At the LAK on r²SCAN geometries level, an O atom (bonded to 3 Ga; 3.92 Å from the defect) at an O vacancy holding two H (charge 0; as two H on metals; the missing O was bonded to 2 In, 1 Ga and 1 Zn; nearest metals Ga at 1.7 Å, Zn at 2.0 Å, In at 2.2 Å, In at 2.6 Å and Zn at 3.3 Å) in a-InGaZnO4 cooled at a rate of 3 × 10¹² K/s (remark: such values missed their lab check; a learned potential made the glass) shows a NQCC C_Q for ¹⁷O of 4.15 MHz.